Calculated properties

Compound	System	Theory	Remark	Result
surface-hydroxylated (-111)-oriented monoclinic HfO2 carrying 2.3 terminally bound and 2.3 bridged OH per nm²	reaction MoO2Cl2 → MoO2Cl* + Cl* at a full inhibitor layer of (dimethylamino)trimethylsilane (bound by SiMe3(NMe2) + H* → SiC3H9* + C2H7N; 3.1 per nm²), 1.31 nm² cell	ωB97M-V//r2SCAN+rVV10	not checked against measurements; the top may be a constrained point on the way into the layer; the top of the way in, as none of the reaction's own was located	transition-state energy (relative to the separated reactants) 0.27 eV
hydroxylated wurtzite ZnO(0001), with 5.6 bridging OH per nm²	reaction [C4H9S]* + MoO2Cl2 → Cl* + [C4H9S]MoO2Cl at a full inhibitor layer of butanethiol (bound by BuSH + OH* → C4H9S* + H2O; 5.5 per nm²), less one molecule per cell,, 1.44 nm² cell, gas at 10 Pa	transition-state theory on optB88-vdW//r2SCAN+rVV10	not checked against measurements; in the adsorbed product the ligand only bridges to the surface; other bonds change too; the polar slab has an unscreened field; the separated products may be too high; with estimated vibrations	log10 of the rate constant of desorption of the gaseous product in s⁻¹ (400 °C) 12.6
amorphous SiO2 with 4.1 OH per nm²	reaction [C4H12NSi]* + CoCp(CO)2 → [C4H12NSi]Co(C5H5)(CO)* + CO (CoCp(CO)2 = dicarbonyl(cyclopentadienyl)cobalt) at a full inhibitor layer of bis(dimethylamino)dimethylsilane (bound by SiMe2(NMe2)2 + H* → SiC4H12N* + C2H7N; 2.1 per nm²), 1.45 nm² cell, gas at 10 Pa	transition-state theory on optB88-vdW//r2SCAN+rVV10	not checked against measurements; one patch of a glass that a learned potential made; the slab has a lower form; with estimated vibrations	log10 of the net rate per site in s⁻¹, ignoring competing reactions (150 °C) -16.0; log10 of the net rate per site in s⁻¹, ignoring competing reactions (250 °C) -13.0; log10 of the net rate per site in s⁻¹, ignoring competing reactions (350 °C) -11.0
O-covered TiN(111) (1 ML O in the sites the next N layer would occupy), 1/3 of the O carrying H	HfCl4 adsorbed on a full inhibitor layer of 3-hexyne (bound by hexyne + H* → C6H11*; 3.1 per nm²), less one molecule per cell,, 1.62 nm² cell	optB88-vdW//r2SCAN+rVV10	not checked against measurements	molecular adsorption energy (negative if bound) -0.69 eV
clean (0001) surface of ruthenium	reaction [C4H9S]* + CCTBA → [C4H9S]Co2(CO)5(C6H10)* + CO (CCTBA = dicobalt hexacarbonyl tert-butylacetylene) at a full inhibitor layer of butanethiol (bound by BuSH → C4H9S* + ½ H2; 5.7 per nm²), 1.57 nm² cell, gas at 10 Pa	transition-state theory on rev-vdW-DF2//r2SCAN+rVV10	not checked against measurements; from a constrained structure, not a true saddle; the final products' energy is unknown; with estimated vibrations	log10 of the net rate per site in s⁻¹, ignoring competing reactions (150 °C) -88.9; log10 of the net rate per site in s⁻¹, ignoring competing reactions (250 °C) -73.1; log10 of the net rate per site in s⁻¹, ignoring competing reactions (350 °C) -62.2
clean (110) surface of tungsten	H2 adsorbed on a full inhibitor layer of methanethiol (bound by MeSH → CH3S* + ½ H2; 8.1 per nm²), 1.48 nm² cell, gas at 10 Pa	transition-state theory on optB88-vdW//r2SCAN+rVV10	r2SCAN+rVV10 missed its lab check on layers' densities and losses	log10 of the equilibrium fractional coverage by the intact molecule, ignoring reactions (250 °C) -7.8
OH-passivated 4H-SiC(0001) (one Si–OH bond per topmost Si)	reaction Ru(PhEt)(Et-chd) → Ru(PhEt)* + Et-chd (with further changes of bonds; Ru(PhEt)(Et-chd) = (1-ethyl-1,4-cyclohexadiene)(ethylbenzene)ruthenium), 0.98 nm² cell, gas at 10 Pa	transition-state theory on r2SCAN+rVV10	this method missed its lab check on sticking probabilities; a lower path may exist; crowded by its periodic images; from a constrained structure, not a true saddle; on the hexagonally stacked one of this polytype's two terraces; with estimated vibrations	Arrhenius activation energy of the reaction from the adsorbed state (250 °C) 2.70 eV; log10 of the prefactor of the reaction from the adsorbed state in s⁻¹ (250 °C) 12.8; log10 of the rate constant of the reaction from the adsorbed state in s⁻¹ (250 °C) -13.2
bare Cu(111)	bis(cyclopentadienyl)dimethylhafnium adsorbed on a full inhibitor layer of acetic acid (bound by AcOH → C2H3O2* + ½ H2; 6.7 per nm²), 1.48 nm² cell, gas at 10 Pa	transition-state theory on rev-vdW-DF2//r2SCAN+rVV10	not checked against measurements; with estimated vibrations	log10 of the equilibrium fractional coverage by the intact molecule, ignoring reactions (250 °C) -11.1
amorphous Al2O3 with 7.2 F per nm²	reaction F* + Hf(MeCp)2Me(OMe) → Me* + Hf(MeCp)2F(OMe) (Hf(MeCp)2Me(OMe) = methoxo(methyl)bis(methylcyclopentadienyl)hafnium), 2.22 nm² cell	r2SCAN+rVV10	not checked against measurements; one patch of a glass that a learned potential made; the slab has a lower form	reaction energy (from the separated reactants to the adsorbed products) -1.23 eV
amorphous Si3N4 with 4.3×10¹⁴ cm⁻² NH2 and 4.3×10¹⁴ cm⁻² NH	reaction [C8H17O3P]H* + Ru(EtCp)2 → [C8H17O3P]Ru(EtCp)* + EtCpH (Ru(EtCp)2 = bis(ethylcyclopentadienyl)ruthenium) at a full inhibitor layer of octylphosphonic acid (bound by OctPO3H2 + NH2* → PC8H18O3* + NH3; 4.3 per nm²), 1.16 nm² cell	optB88-vdW//r2SCAN+rVV10	not checked against measurements; from a constrained structure, not a true saddle; its edge-sharing tetrahedra may be unusually reactive; one patch of a glass that a learned potential made; the slab has a lower form	transition-state energy (relative to the separated reactants) 7.05 eV; activation barrier (from the adsorbed state) 7.87 eV